First-principles data

KRaTaS4 [P21/m]
functional: DFT-HSE06
calculated least direct gap: 3.56 eV
calculated band gap with spin-orbit coupling: 3.54 eV
calculated least direct gap with spin-orbit coupling: 3.56 eV

BaB4O6F2 [Cc]
functional: DFT-HSE06
calculated least direct gap: 7.06 eV
calculated band gap with spin-orbit coupling: 6.97 eV

α-NiS [#194]
functional: DFT-HSE06
calculated least direct gap: 2.56 eV

K2VCl4 [I4/mmm]
functional: DFT-HSE06
calculated least direct gap: 4.05 eV

SrCa2Ti2O7 [I4/mmm]
functional: DFT-HSE06
calculated least direct gap: 3.77 eV
calculated band gap with spin-orbit coupling: 3.35 eV

LiPbNpBr₆ [#163]
functional: r²SCAN+U
calculated least direct gap: 2.75 eV
calculated band gap with spin-orbit coupling: 1.83 eV

PrBiCu₂O₂Se₂ [#99]
functional: DFT-HSE06
remark: 4f levels left out
calculated least direct gap: 1.17 eV

NZP-type BaTi₄(PO₄)₆
functional: DFT-HSE06
calculated least direct gap: 4.68 eV
calculated band gap with spin-orbit coupling: 4.65 eV